* NbTeSe4 (C2/c): r2SCAN+rVV10 interband ε2 (0.5 eV) 29, interband ε2 (0.75 eV) 18, interband ε2 (1 eV) 15, interband ε2 (1.25 eV) 16, interband ε2 (1.5 eV) 15, interband ε2 (2 eV) 17
* Ho4RhIn (F-43m): DFT (r2SCAN) interband ε2 (3 eV) 13, interband ε2 (5 eV) 7.6
* PrAu3Al7 (R-3c): DFT (r2SCAN) interband ε2 (3 eV) 22, interband ε2 (5 eV) 6.9
* Ba3Au2As4 (C2/m): r2SCAN+rVV10 interband ε2 (3 eV) 12, interband ε2 (5 eV) 6.4